Simulation summary

SiTiN2O [I4mm] by r2SCAN -> atomic volume 12.3 Å³/atom
Li6OTe2 [P-3m1] by SevenNet-l3i5 (machine-learned potential) -> ΔHf -1.23 eV per atom
Sc2ZnHfO6 [R3] by PBEsol -> total (electronic + ionic) dielectric constant 20.5
Ga4PAsSb2 [P3m1] by r2SCAN -> min. optical phonon freq. at Γ (imag. as negative) 40.13 cm⁻¹, average lattice thermal conductivity at 300 K 19.15 W m-1 K-1, lattice thermal conductivity perpendicular to the c axis at 300 K 21.66 W m-1 K-1, lattice thermal conductivity parallel to c (300 K) 14.14 W m-1 K-1, orientation-averaged phonon thermal conductivity at 300 K for isotopically pure material 19.58 W m-1 K-1
Ga4PBi2Sb [R3m] by PET-OMAD-S (machine-learned potential) -> min. optical phonon freq. at Γ (imag. as negative) 25.28 cm⁻¹
Cu3VO3Te [R3m] by PBEsol -> atomic volume 16.3 Å³/atom
GeSi7 [P3m1] by HSE06 -> computed energy gap 0.91 eV
La2PTe [P4/mmm] by LDA -> min. optical phonon freq. at Γ (imag. as negative) 65.89 cm⁻¹
fluorite-type PtSn2, +1% (111) biaxial strain by r²SCAN+SOC -> near-Fermi-level density of states (DOS, window half-width ≈ 0.2 eV) 0.323 states/eV per atom, average Fermi velocity 8.466 10⁵ m/s, total energy per atom referenced to zero strain 1.787 meV per atom, mean in-plane normal stress in the tension-positive convention 1.284 GPa
MoFeCoPb [F-43m], fixed CrFeCoPb cell by PET-OMat-S (machine-learned potential) -> min. optical phonon freq. at Γ (imag. as negative) 126.5 cm⁻¹
TaNb2W3 [P4/mmm] by SCAN -> near-Fermi-level density of states (DOS, window half-width ≈ 0.2 eV) 0.627 states/eV per atom
TaNb3Se2 [P4mm], -3% (001) biaxial strain by r²SCAN+D3(BJ) -> a 3.277 Å, length of lattice vector c 10.11 Å, ρ 9.445 g/cm3, mean nearest-neighbour distance 2.679 Å, shortest center-to-vertex distance in the Se coordination polyhedron 2.619 Å, distance from selenium to the furthest atom in its first coordination sphere 2.914 Å